DFT results

DFT-PBEsol run on RbI₂ (space group C2/m) finished: computed Eg = 1.62 eV